Calculated properties

We ran one-shot HSE06 on r²SCAN+rVV10 orbitals and geometries on a free-standing (101) film of 5 cation layers cut from tetragonal (P42/nmc) HfO2 (indexed on a 3.6 × 3.6 × 5.2 Å cell, with 3 H2O taken up on each face per 45 Å² cell) (remark: not checked against measurements) and found that its bulk energy of the parent phase with respect to monoclinic P21/c bulk is 155.5 meV per cation.

We ran PBEsol on r²SCAN+rVV10 geometries on a free-standing (101) film of 8 cation layers cut from polar orthorhombic (Pca21) ZrO2 (polar axis c, with 3 × (O added as a peroxide) on each face per 37 Å² cell) (remark: not checked against measurements) and found that its bulk energy of the parent phase with respect to monoclinic P21/c bulk is 52.3 meV per cation and its vacuum level difference between the polar faces (positive minus negative) is -1.81 eV.

When a free-standing Hf$_{0.5}$Zr$_{0.5}$O$_2$ slab (parent phase: polar orthorhombic Pca21, orientation: (001), cation layers: 4) (2 F in place of one O at a substitution density of 2 per 26 Å² on each surface, polar axis [001], Hf and Zr occupying alternate planes, face polarity assigned from the original cut) is calculated with PBEsol on r²SCAN+rVV10 geometries (remark: not checked against measurements), the bulk energy of the parent phase with respect to monoclinic P21/c bulk is 55.8 meV per cation.